Q: What does a search for hops corrected in HSE06 (with a learned potential, which alone relaxed some or all structures) give for O3 Sc1 Y1 in Pnma, orthorhombic (remark: here with no correction for the supercell's size)?
A: The HSE06 migration energy for three-dimensional vacancy-mediated O diffusion is 0.55 eV.

Q: What does a search for hops corrected in HSE06 (with a learned potential, which alone relaxed some or all structures) give for perovskite GdGaO<sub>3</sub> (ion: O, by: vacancy, directions: 3) (remark: here with no correction for the supercell's size)?
A: The HSE06 migration energy for three-dimensional vacancy-mediated O diffusion is 0.53 eV.

Q: What does HSE06 (on a learned potential's structures, which DFT didn't relax again where its forces were small, with any size correction from that potential's own relaxations, and in HSE06's lattice) give for LuCrO3 in Pnma (remark: here with no correction for the supercell's size)?
A: The HSE06 migration energy for three-dimensional vacancy-mediated O diffusion is 1.17 eV.

Q: What does a search for hops corrected in HSE06 (with a learned potential, which alone relaxed some or all structures) give for Al2MoO6 in P42/mnm (ion: O, by: vacancy, directions: 3)?
A: The HSE06 migration energy for three-dimensional vacancy-mediated O diffusion is 1.60 eV.

Task: estimate the a search for hops corrected in HSE06 (with a learned potential, which alone relaxed some or all structures) result for Nb2O3 in C2/c (remark: here with no correction for the supercell's size).
Answer: HSE06 migration energy for three-dimensional vacancy-mediated O diffusion 2.31 eV

Task: estimate the a search for hops corrected in HSE06 (with a learned potential, which alone relaxed some or all structures) result for O3 Sn1 Sr1 in Cmcm, orthorhombic.
Answer: HSE06 migration energy for three-dimensional vacancy-mediated O diffusion 0.73 eV